DFT results

With LAK, we obtain for rock salt EuS a net spin moment of 3.5 Bohr magnetons per atom. As measured, it has a saturation moment per atom of 3.44 μB (rock-salt).